Simulation summary

## tetragonal YGe (I41/amd, #141), (001) slab, slab thickness = 5.3 Å
HSE results
remark: doubtful: it includes the strain energy of another functional's geometry
surface energy: 1.0 J/m2

## tetragonal Ti2GeO6 (P42/mnm, #136), (001) slab, slab thickness = 17.6 Å
GGA-PBEsol results
surface energy: 1.9 J/m2